At the ωB97M-V//ωB97X-D3(BJ) level, the gas-phase dissociative ionization e⁻ + GaMe2(iPr-amd) → GaMe2 + iPr-amd⁺ (rearranged) + 2 e⁻ (iPr-amd: N,N'-diisopropylacetamidinato) (remark: not checked against measurements) shows a thermochemical onset at 0 K of 9.79 eV.

At the PBE0-D3(BJ) on r2SCAN+rVV10 geometries level, the reaction Zn-O + NH3 → Zn-NH2 + H-O of one molecule with one Zn-O bond in a-InGaZnO4 (one typical site, d(Zn–O) = 1.97 Å, ∠Zn–O–X = 92°, 115° and 139° to this bond, attacked Zn coordination 5 O, leaving O coordination 1 Zn + 3 In) (remark: the same calculation in r2SCAN+rVV10 missed its lab check on reaction energies; a learned potential made the glass; other bonds change too; the search is unsure in glasses with a metal; the attacked bond doesn't fully break) shows a reaction energy relative to the gas-phase molecule and the pristine glass (negative = exothermic) of 1.46 eV.

According to r2SCAN molecular dynamics, one impact of a neutral 25 eV Xe atom on two-dimensional WSe2 monolayer (normal incidence (polar angle 0°), impact parameter 0.1 Å to the highest W atom and 1.84 Å and 1.87 Å to two top-layer Se atoms, slab temperature 0 K, depths below the host's topmost atom, negative above) (remark: one trajectory, not a mean) has an E_kin of the projectile at 1.3 fs of 25.03 eV, an E_kin of the projectile at 11.6 fs of 24.94 eV, an E_kin of the projectile at 22.3 fs of 24.19 eV, an E_kin of the projectile at 33.5 fs of 20.98 eV, an E_kin of the projectile at 46.2 fs of 12.22 eV and an E_kin of the projectile at 52.7 fs of 7.26 eV.

At the DFT-r2SCAN level, Sn_Ti substitutional defect in amorphous Ti35Al15N50 (averaged over the different sites) (remark: not checked against measurements; a learned potential made the glass) shows a substitutional defect formation energy (bulk Sn and bulk Ti reservoirs) of 4.27 eV.

According to r2SCAN+rVV10 on rev-vdW-DF2 geometries, an ordered monolayer of the carboxylic acid C12H24O3 (R-COOH → RCOO* + ½ H2, R = 11-hydroxyundecyl) on clean Ta(110) (areal density 3.72 nm⁻², 2-molecule supercell) (remark: not checked against measurements; a carboxylate has bent over, and binds through its carbon too) has an average reaction energy per adsorbate (uncoated surface and gas as reference, negative = favourable) of -4.85 eV.

According to HSE06 ΔSCF on r2SCAN+rVV10 geometries, a Zn atom (in C2H5Zn; bonded to C, and to 3 O of the surface) of the adsorbed product of the step O-H* + ZnEt2 → O-ZnEt* + C2H6 on OH/H2O-terminated GaN(0001) (3:1, one adsorbate on each top Ga atom) (θ = 0.95 nm⁻²) (remark: its lab check passed, but had no case like this; the slab has an unscreened polarization field; the surface is metastable, as it has a lower form; the slab's own field lowers the top's lines by roughly 0.2 eV against the substrate's; its calibration, in a metal, may not carry over; the product may have lower forms) has a Zn 2p3/2 core ionization energy (relative to the vacuum level of the surface with no adsorbate, calibrated using one experimental peak) of 1026.02 eV.

According to r2SCAN+rVV10 on r2SCAN geometries, interstitial Ir in amorphous Al2SiO5 (defect charge 0, energetically preferred site of each cell, arithmetic mean over cells) (remark: not checked against measurements; a learned potential made the glass) has a formation energy in the Ir-rich limit (bulk Ir reference) of 3.94 eV and a solution energy relative to a free iridium atom of -3.64 eV.

According to r2SCAN+rVV10 on rescaled r2SCAN geometries, C trapped at a vacancy in Hf (P63/mmc) (C next to 6 Hf, including the vacancy's formation, C taken from CH4 with release of H2) (remark: not checked against measurements; a site further from the vacancy may bind it more) has a solution energy without ZPE correction of 1.80 eV and a solution energy including r2SCAN zero-point energy of 1.24 eV.

According to HSE06 on r2SCAN geometries, a Zn atom (bonded to 4 O; 3.37 Å from the defect) at interstitial H (charge +1; as a hydroxyl; nearest metals Zn at 2.4 Å, In at 2.5 Å, Zn at 2.5 Å, In at 2.6 Å and Zn at 3.0 Å) in amorphous In-Zn-O with In:Zn = 1:3 (remark: such values missed their lab check; a learned potential made the glass) has a ⁶⁷Zn NMR quadrupolar coupling parameter C_Q of -11.0 MHz.

At the DFT-r2SCAN level, Cu transport along the Σ5 (001) twist grain boundary in fcc Rh (remark: this method missed its lab check) shows an E(substitutional Cu) − E(most stable Cu state there) of 0.00 eV and an E(Cu_Rh + V_Rh pair) − E(most stable Cu state there) of 1.26 eV.

At the LAK on r2SCAN geometries level, a Ga atom (bonded to 4 O; 3.10 Å from the defect) at interstitial H (charge +1; as a hydroxyl; nearest metals Ga at 2.5 Å, In at 2.6 Å, Ga at 2.6 Å, In at 2.7 Å and In at 2.9 Å) in amorphous In-Ga-O with In:Ga = 1:2 (remark: such values missed their lab check; a learned potential made the glass) shows a ⁷¹Ga NMR quadrupolar coupling parameter C_Q of -22.1 MHz.

At the transition-state theory on RPBE//r2SCAN+rVV10 level, the reaction O-H* + O-InEt2* → (O)2InEt* + C2H6 (later ligand exchange; following O-H* + InEt3 → O-InEt2* + C2H6; the grafted In is bonded to one O and one OH of the surface) on SiO2 (amorphous, OH coverage 4.1 nm⁻²) (A_cell = 1.45 nm²) (remark: r2SCAN+rVV10 missed its lab check on barriers; one patch of a glass that a learned potential made) shows a decadic logarithm of the unimolecular rate constant in s⁻¹ for barrier crossing at 100 °C of -2.3, a decadic logarithm of the unimolecular rate constant in s⁻¹ for barrier crossing at 200 °C of 1.0, a decadic logarithm of the unimolecular rate constant in s⁻¹ for barrier crossing at 300 °C of 3.1 and a decadic logarithm of the unimolecular rate constant in s⁻¹ for barrier crossing at 400 °C of 4.6.